Task: estimate the r²SCAN+rVV10 with HSE06 band edges result for a tetragonal WSi2(101)/monoclinic BaBiO3(010) stack (remark: this method failed a lab check: a barrier's change between two metals on one substrate).
Answer: electron barrier height -0.104 eV and hole barrier height 0.692 eV

Task: estimate the r²SCAN+rVV10 with HSE06 band edges result for a tetragonal TiAl3(112)/trigonal GeO2(10-10) stack (remark: this method failed a lab check: a barrier's change between two metals on one substrate).
Answer: electron barrier height 1.37 eV and hole barrier height 4.06 eV